DFT results

Within B2GP-PLYP-D3(BJ)//ωB97X-D3(BJ), dissociative electron ionisation of an isolated CH2CN molecule into CH2C⁺, atomic nitrogen and 2 outgoing electrons (parent molecule: cyanomethyl radical) (remark: not checked against measurements) is found to have a 0 K thermochemical threshold energy of 17.72 eV.
Within r2SCAN-D4//ωB97X-D3(BJ), dissociative electron capture by gaseous MnH(CO)2 to give Mn(CO)2 + H⁻ (remark: not checked against measurements; a ground state's spin is unsure) is found to have a 0 K thermochemical threshold energy of 1.27 eV.
Within CCSD(T)//ωB97X-D3(BJ), dissociative electron capture by gaseous GaHFCl to give GaHF + Cl⁻ (remark: not checked against measurements) is found to have a 0 K thermochemical threshold energy of 0.85 eV.
Within CCSD(T)//ωB97X-D3(BJ), the gas-phase dissociative ionization e⁻ + YEtCl2 → YCl2⁺ + C2H5 + 2 e⁻ (remark: not checked against measurements) is found to have a 0 K thermochemical threshold energy of 9.46 eV.